Computed values

formula	space group	case	functional	remark	result	observed
Sc3BC3	P4/mmm	-	r²SCAN+rVV10	-	E_form -0.74 eV atom⁻¹	-
Mg3Cd4Se2Te5	P1, #1	Ga_Cd (site 1 of 4), 1 out of 8	AM05	doubtful: it includes the strain energy of another functional's geometry	energy of substitution 0.68 eV	-
Ca2Au4InAl3	P-4m2, #115	-	GGA-PBEsol	-	D(E) averaged from about 0.4 eV below to about 0.4 eV above EF 0.412 states/eV per atom	-
In2TeSe	P-3m1	sheet, 2 layers	r²SCAN+D3(BJ)	-	valence band maximum below the vacuum level 5.75 eV	-
TaMo4N5	Amm2, #38	neutral v_Mo (site 4 of 4), supercell size: 50 atoms	r²SCAN	-	average nearest-neighbor outward relaxation at the defect site 0.074 angstrom; max. displacement of host atoms 0.091 angstrom	-
Au2In3	P-3m1	Ag substituting for Au, 8.33% Ag	HSE	doubtful	D(E) averaged from about 0.4 eV below to about 0.4 eV above EF 0.336 states/eV per atom	-
Zr2Ti2BiSb	I4mm, #107	-	DFT-LDA	doubtful: it includes the strain energy of another functional's geometry	E_form -0.50 eV atom⁻¹	-
InAlTe3	R3m, #160	Ga_Al, 1 out of 7	rVV10	-	energy of substitution 0.16 eV	-
CsTiO6I	P312, #149	-	SevenNet-l3i5 (machine-learned potential)	-	cell volume per atom 18.0 Å³/atom	-
rocksalt indium monoarsenide	Fm-3m, #225	-	mBEEF	-	D(E) averaged from about 0.4 eV below to about 0.4 eV above EF 0.547 states/eV per atom	-
LaTi2Ga4	I4/mmm	(101) surface, 12.7 Å film	DFT-LDA	-	WF 4.53 eV	-
Ca2Pt3ZnSi4	P-4m2	neutral Si interstitial, 40-atom cell	GGA-PBEsol	-	D(E) averaged from about 0.4 eV below to about 0.4 eV above EF 0.365 states/eV per atom	-
Sr2UCuAgS5	Cm, #8	-	GGA-PBEsol	-	cell volume per atom 21.7 Å³/atom	-
YCuZnAl2	I4mm, #107	neutral Al_Y, 25-atom cell, chemical potentials of the pure elements	TM	doubtful: it includes the strain energy of another functional's geometry	ΔEf 3.43 eV	-
Zn2HfO4	C2/m, #12	-	MS-B86bl	-	electron effective mass m* 0.34 mₑ	-
(100)-oriented LaPtAlSi2 surface	I4mm, #107	6.5 Å thick	HISS	-	WF 3.99 eV	-
Ti6RuFe	I4/mmm	(100) surface, 4.2 Å film	GGA-PBEsol	-	WF 4.15 eV	-
(10-10)-oriented AcOH surface	R-3m, #166	4.8 Å thick	GGA-PBEsol	-	electron affinity 2.11 eV	-
B5N3P2	R3m, #160	neutral P_B (site 3 of 5), supercell size: 40 atoms	r²SCAN	-	max. displacement of host atoms 0.323 angstrom	-
(11-20)-oriented Ni2AgAl3 surface	P3m1, #156	6.9 Å thick	HSE	doubtful: it includes the strain energy of another functional's geometry	specific surface energy 1.34 J m⁻²	-
(110)-oriented Zr2Co3Si4 surface	Cmce, #64	9.6 Å thick	GGA-PBEsol	-	computed Eg 0.00 eV	-
YbMnSb2	P4/nmm, #129	neutral Mn_Sb (4-fold site), 32-atom cell, chemical potentials of the pure elements	MACE-MPA-0 (machine-learned potential)	doubtful	ΔEf 1.51 eV	-
FeNiGe	P-62m, #189	-	SevenNet-l3i5 (machine-learned potential)	-	cell volume per atom 12.4 Å³/atom	-
LaRuGeSi2	I4mm, #107	Lu_La, 1 out of 9	HSE12s	-	D(E) averaged from about 0.4 eV below to about 0.4 eV above EF 0.297 states/eV per atom	-
Ag2HgGeSe4	I-42m, #121	-	r²SCAN	-	computed Eg 0.00 eV	-
In3GaAl4P8	Pm, #6	neutral v_P (site 3 of 8), 32-atom cell, chemical potentials of the pure elements	HSE	doubtful: it includes the strain energy of another functional's geometry	ΔEf 3.37 eV	-
Cd5Hg2ZnS8	P1, #1	neutral Hg_Cd (site 3 of 5), 32-atom cell, chemical potentials of the pure elements	GAM	doubtful: it includes the strain energy of another functional's geometry	ΔEf 1.26 eV	-
BaPd4Bi2	P42/mnm, #136	In_Bi, 1 out of 8	r²SCAN	-	a-axis length 8.576 angstrom; lattice parameter c 4.222 angstrom; average distance from the impurity site to the 6 nearest atoms 2.738 angstrom; volumetric strain based on volume per atom -1.014 %	-
SnHgSe2	R3m, #160	-	rev-vdW-DF2	-	cell volume per atom 30.7 Å³/atom	-
(101)-oriented NiCu4Al5 surface	P4/mmm, #123	11.6 Å thick	DFT-LDA	-	WF 4.62 eV	-
(101)-oriented alpha-cristobalite silicon(IV) oxide surface	P41212, #92	4.1 Å thick	HISS	-	computed Eg 8.41 eV	bulk SiO2 (amorphous, fused silica): band gap = 8.9 eV
B11 TiAg	P4/nmm	In substituting for Ag, 1 in 16	vdW-DF2	-	D(E) averaged from about 0.4 eV below to about 0.4 eV above EF 0.751 states/eV per atom	-